Calculated properties

At the DFT (LDA) level, In₂SeS (Pm) (remark: doubtful: the gap is so narrow that the bands may be inverted) shows a conduction-band effective mass of 0.07 m_0. At the BLYP level, BeCdSeS (Pmm2) shows a conduction-band effective mass of 0.18 m_0. According to mBJ, LiZnPSe₄ (I4̄) has a conduction-band effective mass of 1.10 m_0. At the DFT-PBE level, α-magnesium sulphate ([010]–[100] shear strain: +3.6%) shows a conduction-band effective mass of 0.50 m_0.